DFT results

amorphous SiO2 with 4.1 OH per nm², reaction O-[C2H6ClSi]* + MoO2Cl2 → O-MoOCl2(O[C2H6ClSi])* at a full inhibitor layer of dichlorodimethylsilane (bound by SiMe2Cl2 + H* → SiC2H6Cl* + HCl; 2.8 per nm²), less one molecule per cell,, 1.45 nm² cell
functional: ωB97M-V//r2SCAN+rVV10
remark: not checked against measurements; an unconfirmed saddle; one patch of a glass that a learned potential made; the slab has a lower form
saddle-point energy relative to the isolated reactants: 1.30 eV
activation energy from the adsorbed state: 2.01 eV